r2SCAN-D4/SMD//B3LYP-D4 predicts that the aqueous cleavage of the Si-Si bond of Si(SiH3)2(OH)-SiH3 (a cluster model of silicon) by HF with HCl (3 further explicit waters, etchant at 1 mol/L, its parts already together, associative path) (remark: this method missed its lab check) has a G(reactant complex) − G(separated reactants) at 25 °C of 14.2 kJ mol⁻¹, a G$_{rel}$ of the 1st TS (Si–F formation with 2-fold H transfer, 25 °C, separated reactants as reference) of 71.1 kJ mol⁻¹, a ΔG of the adduct intermediate with respect to the separate reactants at 25 °C of 65.1 kJ mol⁻¹, a free energy of the second transition state (Si–Si bond breaking, 2 hydrogen transfers) with respect to the isolated reactants at 25 °C of 120.3 kJ mol⁻¹ and a relative Gibbs energy of the post-reaction complex (25 °C, separated reactants as zero) of -73.5 kJ mol⁻¹.